Calculated properties

FrSbO3 in No. 2, point defect v_O[0], supercell of 30 atoms by RS-DDH => calculated largest energy gap near the Fermi level 3.792 eV, calculated highest occupied to lowest unoccupied eigenvalue gap 3.792 eV
W2Sn2Te5S3 in No. 1 by hybrid DFT (HSE06) => D(E) averaged from about 0.4 eV below to about 0.4 eV above EF 0.335 states/eV per atom
vanadium titanium molybdenum oxide (V2TiMoO8) in No. 35, point defect N_O (site 3 of 4), 1 in every 16 substituted by DFT (PBEsol) (remark: doubtful: the cell isn't fully relaxed) => D(E) averaged from about 0.4 eV below to about 0.4 eV above EF 0.481 states/eV per atom, spin polarization near the Fermi level 30.66 %, net μ_spin per cell 5.511 μB, highest spin magnetic moment among all atomic sites 0.954 μB
ordered W0.5Mo0.5O3 in No. 6, isolated sheet, layer count 2 by DFT (r2SCAN) (remark: doubtful) => ionisation energy 8.1 eV